First-principles data

With DFT (r2SCAN), we obtain for Ru$_2$O$_5$ (P4$_2$/mnm) a net moment of 0.00 μB per atom. With DFT (r2SCAN), we obtain for SnGe$_{20}$Si$_{11}$ (I-42m) an energy of formation of 0.02 eV per atom. With DFT (r2SCAN), we obtain for Sn4NbO6 (P21212) a volume of 20.7 Å³ per atom. Calculations on CsCu$_2$PaS$_4$ (C2/m) with hybrid DFT (HSE06) yield a volume of 26.1 Å³ per atom. With hybrid DFT (HSE06), we obtain for CuMg15Ni16O32 (I4/mmm) a density of 5.33 g/cm³ and an energy above competing phases of 4 meV/atom. With DFT (r2SCAN), we obtain for V$_2$Ga$_5$ (P4/mbm) a shear modulus of 85 GPa and a Young's modulus of 201 GPa. With DFT (r2SCAN), we obtain for a (001)-oriented surface of Tl$_2$Zn$_3$S$_4$ (Ibam) a surface energy of 0.19 J/m². With r2SCAN+rVV10, we obtain for GdIn13Se21 (P3) a density of 5.67 g/cm³, an energy above competing phases of 15 meV/atom and a cohesive energy of 3.49 eV/atom.